- rhombohedral Fe$_5$VP$_6$O$_{24}$ (space group R3): r2SCAN+U compression modulus 149 GPa
- orthorhombic ScMn$_4$N$_5$ (space group Immm): PBEsol compression modulus 212 GPa
- triclinic Ca$_7$Y$_8$Mn$_8$GeNb$_8$O$_{48}$ (space group P1): r2SCAN compression modulus 152 GPa
- trigonal boron nitride (space group P3m1): r2SCAN+rVV10 compression modulus 395 GPa [expt.: BN (zinc blende, F-43m): bulk modulus 400 GPa (300 K, adiabatic, derived from elastic constants)]
- Ba2Bi2O5 (space group P21/c): r2SCAN compression modulus 48 GPa
- trigonal Ti$_3$Nd$_2$O$_9$ (space group P-3c1): r2SCAN compression modulus 188 GPa
- monoclinic GeSiB$_5$ (space group P2$_1$/c): r2SCAN compression modulus 163 GPa
- trigonal GaIn$_5$Pt$_3$Rb (space group P3m1): r2SCAN+rVV10 compression modulus 55 GPa
- cubic K$_3$TeF (space group Pm-3m): r2SCAN+rVV10 compression modulus 25 GPa
- orthorhombic WCu$_2$O$_4$ (space group Cmc2$_1$): r2SCAN+U compression modulus 94 GPa
- cubic AuNi$_3$N (space group Pm-3m): PBEsol compression modulus 238 GPa
- hexagonal Bi$_2$MnHo$_6$ (space group P-62m): r2SCAN compression modulus 58 GPa